We ran dielectric-dependent range-separated hybrid r²SCAN on Pd_W in free-standing monolayer 2H-WSe2 (remark: such values missed their lab check) and found that its charge-state transition level (+/0) referenced to the VBM is 0.59 eV, its charge-state transition level (+/0) under the CBM is 1.99 eV, its vacuum-referenced (+1/0) charge transition level is -5.18 eV, its charge-state transition level (0/−) referenced to the VBM is 1.65 eV, its charge-state transition level (0/−) under the CBM is 0.93 eV and its vacuum-referenced (0/-1) charge transition level is -4.12 eV.
We ran optB86b-vdW on an 8-layer stack of H-MoTe2 in AbA BcB CaC AbA BcB CaC AbA BcB stacking (sites lettered from the bottom, anions in capitals) (remark: not checked against measurements) and found that its distance between neighboring atomic planes at the interface of layers 1 and 2 from the bottom is 3.449 Å, its distance between neighboring atomic planes at the interface of layers 2 and 3 from the bottom is 3.454 Å, its distance between neighboring atomic planes at the interface of layers 3 and 4 from the bottom is 3.457 Å, its distance between neighboring atomic planes at the interface of layers 4 and 5 from the bottom is 3.457 Å, its distance between neighboring atomic planes at the interface of layers 5 and 6 from the bottom is 3.456 Å and its distance between neighboring atomic planes at the interface of layers 6 and 7 from the bottom is 3.454 Å.
We ran rev-vdW-DF2 on I atom transfer from adsorbed SiCl2I to the Si-terminated CoSi2(111) surface, leaving SiCl2* and found that its transition-state Si–I bond length for the bond being broken is 2.71 Å, its transition-state imaginary-mode wavenumber with immobile slab atoms, sign dropped is 21 cm-1, its Q_ads^TS (Bader, net) is -0.12 e and its E_ZPE(TS) − E_ZPE(IS) is -0.01 eV.
When gaseous CuCp(PH3) (name: (cyclopentadienyl)(phosphine)copper) is calculated with ωB97X-D3(BJ), the Hirshfeld atomic charge of Cu is 0.31 e, the Hirshfeld fragment charge of Cp is -0.41 e and the net Hirshfeld charge of the phosphine fragment is 0.10 e.
When the C_Si–O_i pair in diamond cubic Si (charge 0, Cs symmetry) is calculated with PBEsol at r²SCAN's lattice, the O–Si separation averaged over 2 neighbours of the defect's oxygen atom (64-site supercell, single-k-point sampling) is 1.632 Å and the C–Si separation averaged over 4 neighbours of the defect's carbon atom (64-site supercell, single-k-point sampling) is 1.994 Å.
We ran r²SCAN on F on O's site in amorphous In-Ga oxide (In:Ga = 1:1) (at an O site originally bonded to Ga at 1.89 Å, Ga at 1.92 Å, In at 2.16 Å, Ga at 2.20 Å, Fermi level at the conduction band minimum, against ½F2 and ½O2) (remark: a learned potential made the glass; not checked against measurements; one site in one model) and found that its E^f (q = +1) is -1.09 eV.
We ran r²SCAN with HSE06 band edges on Cu on Si's site in α-quartz SiO2 (P3221) (remark: an unsure finite-size correction; such peaks were too low in GaN; this method missed its lab check on levels) and found that its peak emission energy Eem for hole capture at charge -2 (if radiative) is 4.03 eV.
We ran PW6B95-D3(BJ)//ωB97X-D3(BJ) on the bimolecular gas-phase addition step BH3 + MoOCl4 → MoH(BH2O)Cl4 (remark: not checked against measurements; one step's saddle wasn't found in DFT) and found that its singlet TS enthalpy at 298 K with respect to the isolated reactants (step 1 of 2) is 0.7 kJ mol⁻¹.
We ran HSE06 on a Mg_i center in cubic C (Fd-3m) (charge +2) (remark: from a small supercell, whose images affect the defect strongly) and found that its d(Mg–C) for the 4 closest C atoms is 1.72 Å, its longitudinal force constant ΦL(Mg–C) for the 4 C atoms nearest to Mg is 33.1 eV/Å², its magnesium–carbon separation for the 5th to 10th closest neighbouring carbon atoms is 1.90 Å and its bond-stretching force constant k between Mg and its 5th through 10th closest C atoms is 15.8 eV/Å².
When In in place of one Mo atom 4.6 Å below the Mo(100) surface is calculated with rev-vdW-DF2, the vertical position of In above the clean surface's outermost atoms is -4.58 Å, the off-site displacement of In is 0.02 Å, the distance between In and the closest Mo atom is 2.80 Å, the AIM atomic charge q_In is -0.09 e and the maximum host-atom displacement is 0.10 Å.
When a single Rh adatom on Rh(111) with a quarter monolayer of O is calculated with GGA-PBEsol (remark: not checked against measurements; the added element's arrangement is assumed), the hopping diffusion barrier E_hop along the lowest-barrier direction is 0.395 eV.
We ran r²SCAN+rVV10//rev-vdW-DF2 on the reaction NH2* + O* → NH* + OH* on Ni/Si-terminated NiSi(111) (remark: not checked against measurements) and found that its ΔrE for separately adsorbed species is 0.31 eV.